Q: What does r2SCAN give for tetragonal ZrOS (space group P4/nmm) (-2.4% (110) biaxial strain)?
A: The strain normal to the (110) plane is 1.839 %.

Task: estimate the r2SCAN result for Ge2Si (space group I-4m2) (-1% (110) biaxial strain).
Answer: strain normal to the (110) plane 0.707 %

Q: What does PBEsol give for NbAs (space group I41md) (-1% (110) biaxial strain)?
A: The strain normal to the (110) plane is 0.402 %.

Task: estimate the PBEsol result for Nb2CaBaO6 (space group P4/mmm) (-1.5% (110) biaxial strain).
Answer: strain normal to the (110) plane 1.421 %

Task: estimate the PBE result for Cr3P (space group I-42m) (-1% biaxial strain in the (110) plane).
Answer: strain normal to the (110) plane 0.756 %

Q: What does r2SCAN give for Ti2HfSr3O9 (space group P4/mmm) (-1.6% (110) biaxial strain)?
A: The strain normal to the (110) plane is 1.048 %.

Task: estimate the PBE result for SnRu2Sr3O9 (space group P4/mmm) (-2% (110) biaxial strain).
Answer: strain normal to the (110) plane 1.552 %

Q: What does PBEsol give for VFe3N (space group P4/mmm) (-1.5% biaxial strain in the (110) plane) (remark: doubtful)?
A: The strain normal to the (110) plane is 1.104 %.

Q: What does PBEsol give for Ti4CaSrBa2O12 (space group I4/mmm) (-1% (110) biaxial strain)?
A: The strain normal to the (110) plane is 0.637 %.

Q: What does PBEsol give for RuCoGeSi (space group P4mm) (-2% (110) biaxial strain)?
A: The strain normal to the (110) plane is 1.311 %.

Task: estimate the PBEsol result for Ag2ZnSnS4 (space group I-42m) (-0.75% biaxial strain in the (110) plane).
Answer: strain normal to the (110) plane 0.781 %

Task: estimate the PBE result for chalcopyrite InCuTe2 (+2.25% (110) biaxial strain).
Answer: strain normal to the (110) plane -1.542 %

Q: What does PBEsol give for ordered Sc0.5Al0.5N (space group P4/mmm) (+0.8% (110) biaxial strain)?
A: The strain normal to the (110) plane is -0.477 %.

Task: estimate the PBEsol result for TiHfPb2O6 (space group P4mm) (+1.6% (110) biaxial strain).
Answer: strain normal to the (110) plane -1.079 %

Task: estimate the PBEsol result for Ag4FCl3 (space group P4/mmm) (-1% biaxial strain in the (110) plane).
Answer: strain normal to the (110) plane 1.240 %

Q: What does PBE give for WNb (space group I41/amd) (-2% (110) biaxial strain)?
A: The strain normal to the (110) plane is 2.295 %.

Task: estimate the PBEsol result for NbTiSr2O6 (space group P4/mmm) (-1.2% (110) biaxial strain).
Answer: strain normal to the (110) plane 0.691 %

Q: What does r2SCAN give for layered perovskite Ta2LaRbO7 (+1% (110) biaxial strain)?
A: The strain normal to the (110) plane is -0.583 %.